DFT results

Within rev-vdW-DF2//r2SCAN+rVV10, the removal of one surface atom as Ru(g) on H-covered Ru(0001) at a coverage of 11.9 H atoms/nm², starting from the clean surface (0.76 nm² cell) (remark: not checked against measurements; an upper bound) is found to have a ΔE_removal at the most favorable site found, with any ligands drawn from the surface of 8.77 eV.
Within r2SCAN+rVV10, the removal of one surface atom as SiH2(g) on initially bare Si(100), with buckled dimers (p(2×2)), after adsorbing 5.1 H per nm² (1.18 nm² cell) (remark: not checked against measurements; an upper bound) is found to have a ΔE_removal at the most favorable site found, with any ligands drawn from the surface of 6.60 eV.
Within HSE06//r2SCAN+rVV10, the removal of one surface atom as H2O(g) on hydroxylated monoclinic HfO2(001), with 7.6 bridging OH per nm², after adsorbing 1.9 HF per nm² (1.05 nm² cell) (remark: not checked against measurements; an upper bound) is found to have a ΔE_removal at the most favorable site found, with any ligands drawn from the surface of 1.10 eV.
The removal of one surface atom as GeCl(g) on initially bare Ge(100), with buckled dimers (p(2×2)), after adsorbing 6.3 Cl per nm² (1.28 nm² cell) was studied in RPBE//r2SCAN+rVV10 (remark: not checked against measurements; an upper bound), where its ΔE_removal at the most favorable site found, with any ligands drawn from the surface equals 3.30 eV.
The removal of one surface atom as SiF4(g) on (101) surface of α-cristobalite SiO2 at an initial F coverage of 4.9 nm⁻², after substitution of 2 F for each of 0.6 O atoms per nm² (1.63 nm² cell) was studied in rev-vdW-DF2//r2SCAN+rVV10 (remark: not checked against measurements; an upper bound), where its ΔE_removal at the most favorable site found, with any ligands drawn from the surface equals 4.64 eV.
The removal of one surface atom as ZnBr2(g) on initially bare wurtzite ZnO(10-10) with 3.0 × 10¹⁴ O cm⁻² each replaced by 2 Br (1.34 nm² cell) was studied in r2SCAN+rVV10 (remark: not checked against measurements; a rebuilt layer, which a real surface needn't reach; an upper bound), where its ΔE_removal at the most favorable site found, with any ligands drawn from the surface equals 3.05 eV.
Within rev-vdW-DF2//r2SCAN+rVV10, the removal of one surface atom as AlF3(g) on F-covered Al(100) at a coverage of 6.3 F atoms/nm², starting from the clean surface (1.27 nm² cell) (remark: not checked against measurements; a rebuilt layer, which a real surface needn't reach; an upper bound) is found to have a ΔE_removal at the most favorable site found, with any ligands drawn from the surface of 1.94 eV.
The removal of one surface atom as ZrF4(g) on hydroxylated m-ZrO2(-111) (4.5 bridging OH/nm²) after adsorption of 3.0 HF/nm² (1.33 nm² cell) was studied in HSE06//r2SCAN+rVV10 (remark: not checked against measurements; a rebuilt layer, which a real surface needn't reach; an upper bound), where its ΔE_removal at the most favorable site found, with any ligands drawn from the surface equals 6.44 eV.
Within RPBE//r2SCAN+rVV10, the removal of one surface atom as H2O(g) on initially bare bixbyite In2O3(111), after adsorbing 5.1 HCl per nm² (1.78 nm² cell) (remark: not checked against measurements; a rebuilt layer, which a real surface needn't reach; an upper bound) is found to have a ΔE_removal at the most favorable site found, with any ligands drawn from the surface of 0.47 eV.
The removal of one surface atom as AlCl3(g) on Cl-substituted hydroxylated α-Al2O3(0001), initially 15.3 bridging OH per nm², with 5.1 per nm² of them replaced by Cl (1.37 nm² cell) was studied in rev-vdW-DF2//r2SCAN+rVV10 (remark: not checked against measurements; a rebuilt layer, which a real surface needn't reach; an upper bound), where its ΔE_removal at the most favorable site found, with any ligands drawn from the surface equals 2.54 eV.
Within RPBE//r2SCAN+rVV10, the removal of one surface atom as Pt(g) on O-covered Pt(111) at a coverage of 15.0 O atoms/nm², starting from the clean surface (0.80 nm² cell) (remark: not checked against measurements; a rebuilt layer, which a real surface needn't reach; an upper bound; r2SCAN+rVV10's magnetism here may be an artefact) is found to have a ΔE_removal at the most favorable site found, with any ligands drawn from the surface of 5.31 eV.
Within r2SCAN+rVV10, the removal of one surface atom as Cu(g) on initially bare Cu(110), after adsorbing 1.4 N per nm² (0.72 nm² cell) (remark: not checked against measurements; an upper bound) is found to have a ΔE_removal at the most favorable site found, with any ligands drawn from the surface of 4.61 eV.
The removal of one surface atom as RhO2(g) on O-covered Rh(100) at a coverage of 3.5 O atoms/nm², starting from the clean surface (1.15 nm² cell) was studied in RPBE//r2SCAN+rVV10 (remark: not checked against measurements; an upper bound), where its ΔE_removal at the most favorable site found, with any ligands drawn from the surface equals 5.01 eV.
The removal of one surface atom as H2O(g) on hydroxylated MgO(111), with 13.1 bridging OH per nm², after adsorbing 8.7 HF per nm² (0.92 nm² cell) was studied in r2SCAN+rVV10 (remark: not checked against measurements; a rebuilt layer, which a real surface needn't reach; an upper bound), where its ΔE_removal at the most favorable site found, with any ligands drawn from the surface equals 1.00 eV.
Within RPBE//r2SCAN+rVV10, the removal of one surface atom as TiBr(g) on initially bare TiN(100), after adsorbing 2.8 Br per nm² (0.71 nm² cell) (remark: not checked against measurements; an upper bound) is found to have a ΔE_removal at the most favorable site found, with any ligands drawn from the surface of 6.73 eV.
Within r2SCAN+rVV10, the removal of one surface atom as AsCl3(g) on initially bare GaAs(110), after adsorbing 4.4 Cl per nm² (1.35 nm² cell) (remark: not checked against measurements; a rebuilt layer, which a real surface needn't reach; an upper bound) is found to have a ΔE_removal at the most favorable site found, with any ligands drawn from the surface of 6.08 eV.
The removal of one surface atom as GaF3(g) on initially clean amorphous InGaZnO4 after adsorption of 7.7 HF/nm² (1.16 nm² cell) was studied in RPBE//r2SCAN+rVV10 (remark: not checked against measurements; a rebuilt layer, which a real surface needn't reach; an upper bound; one patch of a glass that a learned potential made), where its ΔE_removal at the most favorable site found, with any ligands drawn from the surface equals 1.85 eV.
The removal of one surface atom as Pd(g) on H-covered Pd(111) at a coverage of 1.3 H atoms/nm², starting from the clean surface (0.79 nm² cell) was studied in rev-vdW-DF2//r2SCAN+rVV10 (remark: not checked against measurements; an upper bound; its electronic state is in doubt; r2SCAN+rVV10's magnetism here may be an artefact), where its ΔE_removal at the most favorable site found, with any ligands drawn from the surface equals 5.04 eV.
The removal of one surface atom as AlF3(g) on AlN(10-10), with one NH2 on each top Al and one H on each top N, after adsorbing 4.3 HF per nm² (0.93 nm² cell) was studied in rev-vdW-DF2//r2SCAN+rVV10 (remark: not checked against measurements; an upper bound), where its ΔE_removal at the most favorable site found, with any ligands drawn from the surface equals 7.82 eV.
The removal of one surface atom as SiBr4(g) on initially bare Si0.5Ge0.5(100), with buckled dimers (p(2×2)), after adsorbing 8.2 Br per nm² (1.23 nm² cell) was studied in RPBE//r2SCAN+rVV10 (remark: not checked against measurements; a rebuilt layer, which a real surface needn't reach; an upper bound; one random arrangement of the alloy), where its ΔE_removal at the most favorable site found, with any ligands drawn from the surface equals 0.30 eV.
Within HSE06//r2SCAN+rVV10, the removal of one surface atom as SiO(g) on 4H-SiC(0001), with one H on each top Si atom, after adsorbing 1.0 O per nm² (0.98 nm² cell) (remark: not checked against measurements; an upper bound; on the hexagonally stacked one of this polytype's two terraces) is found to have a ΔE_removal at the most favorable site found, with any ligands drawn from the surface of 6.81 eV.
Within HSE06//r2SCAN+rVV10, the removal of one surface atom as H2O(g) on bixbyite-type Y2O3(111) with 3.1 HF per nm² adsorbed on the clean surface (1.94 nm² cell) (remark: not checked against measurements; an upper bound) is found to have a ΔE_removal at the most favorable site found, with any ligands drawn from the surface of 1.35 eV.
The removal of one surface atom as NH3(g) on initially bare GaN(10-10), after adsorbing 4.1 HCl per nm² (0.99 nm² cell) was studied in rev-vdW-DF2//r2SCAN+rVV10 (remark: not checked against measurements; an upper bound), where its ΔE_removal at the most favorable site found, with any ligands drawn from the surface equals 5.68 eV.
The removal of one surface atom as MoCl5(g) on Cl-decorated MoS2 single layer, 8.6 Cl adatoms per nm² (1.40 nm² cell) was studied in r2SCAN+rVV10 (remark: not checked against measurements; a rebuilt layer, which a real surface needn't reach; an upper bound), where its ΔE_removal at the most favorable site found, with any ligands drawn from the surface equals 1.31 eV.
Within rev-vdW-DF2//r2SCAN+rVV10, the removal of one surface atom as TiCl4(g) on hydroxylated anatase-phase TiO2(001), 4.7 terminal OH per nm², after adsorbing 6.2 HCl per nm² (1.28 nm² cell) (remark: not checked against measurements; an upper bound) is found to have a ΔE_removal at the most favorable site found, with any ligands drawn from the surface of 2.25 eV.
The removal of one surface atom as SiH4(g) on initially bare CoSi2(111), ending in a Si-Co-Si trilayer, after adsorbing 3.6 H per nm² (1.10 nm² cell) was studied in r2SCAN+rVV10 (remark: not checked against measurements; an upper bound), where its ΔE_removal at the most favorable site found, with any ligands drawn from the surface equals 4.70 eV.
The removal of one surface atom as InF3(g) on F-covered InP(110) at a coverage of 8.2 F atoms/nm², starting from the clean surface (1.47 nm² cell) was studied in r2SCAN+rVV10 (remark: not checked against measurements; a rebuilt layer, which a real surface needn't reach; an upper bound), where its ΔE_removal at the most favorable site found, with any ligands drawn from the surface equals 3.92 eV.
The removal of one surface atom as NH3(g) on β-Si3N4(0001) (6.0 NH2/nm², 6.0 NH/nm²) after uptake of 5.3 HCl/nm² (1.50 nm² cell) was studied in r2SCAN+rVV10 (remark: not checked against measurements; an upper bound), where its ΔE_removal at the most favorable site found, with any ligands drawn from the surface equals 1.08 eV.
The removal of one surface atom as H2O(g) on hydroxylated rutile SnO2(110), with 4.7 terminal OH and 4.7 bridging OH per nm², after adsorbing 3.1 HF per nm² (1.29 nm² cell) was studied in rev-vdW-DF2//r2SCAN+rVV10 (remark: not checked against measurements; an upper bound; sensitive to the slab's thickness), where its ΔE_removal at the most favorable site found, with any ligands drawn from the surface equals 0.77 eV.